Computed values

ordered W0.25Mo0.75C [Pmm2], under biaxial strain of +0.8% in the (001) plane by LDA -> computed bandgap 0.00 eV
CaCdPF [P4/nmm] by B3LYP -> computed bandgap 2.46 eV